Computed values

ZrSnO4 [I-4m2], (100) surface, 5.9 Å film / HISS+SOC / calculated band-gap energy: 4.98 eV
Ca4Pt2Pd [R-3m] / HISS+SOC / calculated band-gap energy: 0.00 eV